DFT results

HfTiCo3GeSi3 (Pm, No. 6) was studied in MACE-MPA-0 (machine-learned potential) (remark: doubtful: it relaxed to a cell whose proportions differ from the given one's by over 8%), where its shear sound speed (polycrystalline) equals 2.470 km s⁻¹ and its elastic Debye temperature θ$_{D}$ equals 347.0 K.

Within DFT (PBE), a (010)-oriented surface of lautite (CuAsS) (Pnma) (5.7 Å slab) is found to have a γ$_{surf}$ of 0.37 J m⁻².

K2WBr3Cl3 (Fmm2) was studied in DFT (PBEsol) (remark: doubtful: it includes the strain energy of another functional's geometry), where its ΔH$_{f}$ equals -1.25 eV atom⁻¹.

Within DFT (PBEsol), a (100)-oriented surface of NaLaCd$_{4}$P$_{4}$ (P2/m) (14.0 Å slab) is found to have an average nearest-neighbor distance of 2.631 angstrom, a slab thickness between the outermost nuclei of 11.88 angstrom and a minimum interatomic distance of 2.482 angstrom.